Calculations on Rb₃K₂LiBi₂ in R-3m, rhombohedral with DFT-PBEsol (remark: doubtful: the gap is so narrow that the bands may be inverted) yield a CBM effective mass of 0.07 m0.

Calculations on MgLa2ZrO6 in R-3 with WC yield a CBM effective mass of 1.89 m0.

Calculations on ZrSn₂Se₆ in P-3m1, trigonal with rev-vdW-DF2 yield a CBM effective mass of 0.42 m0.

Calculations on La₂AlLuO₆ in Pm, monoclinic (under uniaxial strain of -1% in the [001] direction) with DFT-PBEsol (remark: doubtful: the result may have an error that comes from the set-up or the analysis) yield a CBM effective mass of 0.53 m0.